Calculated properties

## AlClF/Ni<sub>2</sub>Al<sub>3</sub>(10-11) (Al-terminated)
rev-vdW-DF2 results
shortest bond between an Al atom of the adsorbate and an Al atom of the surface: 2.60 angstrom
d<sub>min</sub>(F–Al), adsorbate F to surface Al: 1.86 angstrom
Al–Cl bond distance in the adsorbate: 2.12 angstrom
Al–F bond distance in the adsorbate: 1.87 angstrom

## Al(N(CH<sub>3</sub>)<sub>2</sub>)2F on an Al-terminated D0₂₃-ZrAl<sub>3</sub>(110) slab
rev-vdW-DF2 results
shortest bond between an Al atom of the adsorbate and an Al atom of the surface: 2.74 angstrom
d<sub>min</sub>(Al–Zr), adsorbate Al to surface Zr: 2.80 angstrom
d<sub>min</sub>(N–Al), adsorbate N to surface Al: 2.10 angstrom
d<sub>min</sub>(F–Al), adsorbate F to surface Al: 1.92 angstrom
largest Al-N bond length inside the adsorbate: 1.97 angstrom
C–N bond distance in the adsorbate: 1.48 angstrom